At the r²SCAN level, Al_Si at a Lomer edge dislocation in Si (#227) (Burgers vector 1/2⟨110⟩, line along ⟨110⟩, glide plane (001), core structure: 5/7 ring, one defect per 15.4 Å of line) (remark: this method missed its lab check; the crystal between the cell's cores is strongly sheared) shows a dislocation binding energy for a Fermi level 0.21 eV above the valence band maximum, positive if attractive of 0.99 eV and a dislocation binding energy for a Fermi level 0.54 eV above the valence band maximum, positive if attractive of 0.99 eV.